We ran r2SCAN on a (100) slab of Nb₂O₈TiV in Cmmm (thickness t = 9.9 Å) and found that its mean nearest-neighbour distance is 1.918 Å, its film thickness measured between the outermost atomic centers is 8.978 Å and its shortest interatomic contact is 1.787 Å.
When the (001) surface of Ti4MoC4 in I4/m (6.5 Å film) is calculated with r2SCAN, the mean nearest-neighbour distance is 2.071 Å, the film thickness measured between the outermost atomic centers is 4.421 Å and the shortest interatomic contact is 2.046 Å.
When the (100) surface of Pd8SbP2 in C2/m (3.5 Å film) is calculated with r2SCAN, the mean nearest-neighbour distance is 2.398 Å, the film thickness measured between the outermost atomic centers is 2.587 Å and the shortest interatomic contact is 2.308 Å.
We ran r2SCAN on the (10-11) surface of Y4Pd2Ag in R-3m (8.4 Å film) and found that its mean nearest-neighbour distance is 2.809 Å, its film thickness measured between the outermost atomic centers is 6.906 Å and its shortest interatomic contact is 2.664 Å.
We ran PBEsol on a (11-20) film of As₂Ge₂KNa (around 8 angstroms thick, outermost sodium swapped out for indium) and found that its mean nearest-neighbour distance is 2.669 Å, its z_max − z_min of the atomic positions is 7.302 Å and its separation between a replacement atom and the closest atom in the rest of the thin film is 2.770 Å.
When a sheet of CrPS₄ (chromium phosphorus tetrasulfide) in C2/m (1L nanosheet) is calculated with r2SCAN+rVV10, the mean nearest-neighbour distance is 2.099 Å, the z_max − z_min of the atomic positions is 3.708 Å, the length of lattice vector a is 7.258 Å and the unit-cell edge length b is 10.83 Å.
We ran HSE06 on a (001) slab of I₃InSn in C2/m (thickness t = 11.6 Å) and found that its mean nearest-neighbour distance is 3.097 Å, its film thickness measured between the outermost atomic centers is 9.302 Å and its shortest interatomic contact is 2.887 Å.
When a (100) slab of Re₃Ru in Imm2 (thickness t = 4.1 Å) is calculated with r2SCAN, the mean nearest-neighbour distance is 2.500 Å, the film thickness measured between the outermost atomic centers is 2.572 Å and the shortest interatomic contact is 2.416 Å.
When a (001) slab of Cl₄HgK₂ in C2/m (thickness t = 13.8 Å) is calculated with HSE06, the mean nearest-neighbour distance is 2.761 Å, the film thickness measured between the outermost atomic centers is 11.28 Å and the shortest interatomic contact is 2.391 Å.
We ran r2SCAN+rVV10 on a sheet of NbS₃Te₃W₂ in Cm (3-layer-thick film) and found that its mean nearest-neighbour distance is 2.507 Å, its z_max − z_min of the atomic positions is 17.48 Å and its average interlayer spacing is 6.814 Å.
We ran r2SCAN on the (010) surface of Ta11Nb in Cmmm (7.0 Å film) and found that its mean nearest-neighbour distance is 2.795 Å, its film thickness measured between the outermost atomic centers is 4.580 Å and its shortest interatomic contact is 2.783 Å.
When the (010) surface of LaNi2Zn5 in Immm (10.8 Å film) is calculated with r2SCAN, the mean nearest-neighbour distance is 2.479 Å, the film thickness measured between the outermost atomic centers is 9.539 Å and the shortest interatomic contact is 2.362 Å.
We ran r2SCAN on the (110) surface of HfTiCu in I4mm (6.4 Å film) and found that its mean nearest-neighbour distance is 2.629 Å, its film thickness measured between the outermost atomic centers is 4.392 Å and its shortest interatomic contact is 2.557 Å.
We ran r2SCAN on the (001) surface of BaAuGa2 in Cmcm (7.2 Å film) and found that its mean nearest-neighbour distance is 2.769 Å, its film thickness measured between the outermost atomic centers is 5.087 Å and its shortest interatomic contact is 2.541 Å.
When a (0001) slab of As₃Bi in R3̄m (thickness t = 7.3 Å) is calculated with PBEsol, the mean nearest-neighbour distance is 2.598 Å, the film thickness measured between the outermost atomic centers is 5.126 Å and the shortest interatomic contact is 2.519 Å.
When the (100) surface of Ti6MoCu in I4/mmm (10.7 Å film) is calculated with r2SCAN, the mean nearest-neighbour distance is 2.633 Å, the film thickness measured between the outermost atomic centers is 8.548 Å and the shortest interatomic contact is 2.525 Å.
When the (10-11) surface of Sr4Pt2Au in R-3m (8.8 Å film) is calculated with r2SCAN, the mean nearest-neighbour distance is 2.979 Å, the film thickness measured between the outermost atomic centers is 7.656 Å and the shortest interatomic contact is 2.651 Å.
We ran rVV10 on a sheet of CoMnTe₂ in P4̄m2 (1L nanosheet) and found that its mean nearest-neighbour distance is 2.603 Å, its z_max − z_min of the atomic positions is 3.662 Å and its length of lattice vector a is 3.702 Å.
We ran r2SCAN on the (010) surface of FeIrB in Fdd2 (9.7 Å film) and found that its mean nearest-neighbour distance is 2.093 Å, its film thickness measured between the outermost atomic centers is 8.795 Å and its shortest interatomic contact is 2.010 Å.
When a (11-20) film of Ag₂Ca₂Ge₂La (approximately 11 Å thick, indexed in the ordered unit cell, with Cu on the outermost Ag sites) is calculated with PBEsol, the mean nearest-neighbour distance is 2.713 Å, the z_max − z_min of the atomic positions is 9.526 Å and the separation between a replacement atom and the closest atom in the rest of the thin film is 2.413 Å.
When a sheet of ScOBr (scandium oxide bromide) in Pmmn (1L nanosheet) is calculated with r2SCAN+D3(BJ), the mean nearest-neighbour distance is 2.267 Å, the z_max − z_min of the atomic positions is 5.801 Å, the length of lattice vector a is 3.546 Å and the unit-cell edge length b is 3.937 Å.
We ran r2SCAN on a (101̄0) slab of Al₂Cu₄Zn₃ in P3̄m1 (thickness t = 10.8 Å) and found that its mean nearest-neighbour distance is 2.481 Å, its film thickness measured between the outermost atomic centers is 9.290 Å and its shortest interatomic contact is 2.396 Å.
We ran r2SCAN on the (110) surface of B2 PtAl in Pm-3m (6.5 Å film) and found that its mean nearest-neighbour distance is 2.601 Å, its film thickness measured between the outermost atomic centers is 4.435 Å and its shortest interatomic contact is 2.543 Å.
When a (100) slab of LiNaO₂Zn in C2/m (thickness t = 21.1 Å) is calculated with HSE06, the mean nearest-neighbour distance is 1.981 Å, the film thickness measured between the outermost atomic centers is 19.61 Å and the shortest interatomic contact is 1.895 Å.